Calculated properties

Formula, Space group, System, Theory, Result
orthorhombic MnFePtPd, Cmmm, -2% isotropic strain within the (001) plane, PBEsol, net moment 1.75 μB per atom
rhombohedral ordered AlAs0.75Sb0.25, R3m, -2% isotropic strain within the (0001) plane, PBE, volume 24.4 Å³ per atom